DFT results

1. Na2In3BrCl4 [C2/m]: DFT-r2SCAN (remark: doubtful: two programs disagree under PBEsol) lattice constant a 13.96 Å
2. tetragonal Ga2ScLa [P4/mmm, #123], +0.5% strain applied along the [001] axis: DFT-r2SCAN lattice constant a 3.545 Å, lattice constant c 7.159 Å, density 5.969 g/cm³, mean distance to the nearest neighbour 2.998 Å, shortest distance from La to its first shell of neighbours 3.277 Å, longest distance from La to its first shell of neighbours 3.580 Å
3. trigonal ordered Sn0.75Ge0.25S0.5Se1.5 [P3m1, #156], biaxially strained by +1.6% in the (0001) plane: r2SCAN+D3(BJ) lattice constant a 3.788 Å, lattice constant c 24.19 Å, density 5.340 g/cm³, mean distance to the nearest neighbour 2.650 Å, shortest distance from Ge to its first shell of neighbours 2.618 Å, longest distance from Ge to its first shell of neighbours 2.620 Å
4. trigonal ordered Sn0.125Si0.875 [P3m1, #156], biaxially strained by +1.2% in the (0001) plane: DFT-r2SCAN lattice constant a 3.972 Å, lattice constant c 13.00 Å, density 2.947 g/cm³, mean distance to the nearest neighbour 2.395 Å, shortest distance from Sn to its first shell of neighbours 2.513 Å, longest distance from Sn to its first shell of neighbours 2.602 Å
5. CaLaIrNi [Amm2]: DFT-r2SCAN lattice constant a 4.141 Å, lattice constant b 4.167 Å, lattice constant c 10.68 Å, density 7.752 g/cm³, mean distance to the nearest neighbour 2.713 Å
6. rhombohedral Bi2AuGa [R3m, #160], 3 GPa: DFT-r2SCAN lattice constant a 4.283 Å, lattice constant c 22.83 Å, density 9.401 g/cm³, mean distance to the nearest neighbour 2.692 Å, shortest distance from Au to its first shell of neighbours 2.733 Å, longest distance from Au to its first shell of neighbours 2.741 Å
7. rhombohedral Sr2KO6I [R-3, #148]: DFT-r2SCAN lattice constant a 6.148 Å, lattice constant c 14.14 Å, density 4.706 g/cm³, mean distance to the nearest neighbour 2.075 Å, shortest distance from K to its first shell of neighbours 2.566 Å, longest distance from K to its first shell of neighbours 2.566 Å
8. trigonal ordered HfS0.5SeTe0.5 [P3m1, #156], +1.5% strain applied along the [11-20] axis: r2SCAN+D3(BJ) lattice constant a 3.775 Å, lattice constant c 12.55 Å, density 7.168 g/cm³, mean distance to the nearest neighbour 2.657 Å, shortest distance from Se to its first shell of neighbours 2.645 Å, longest distance from Se to its first shell of neighbours 2.697 Å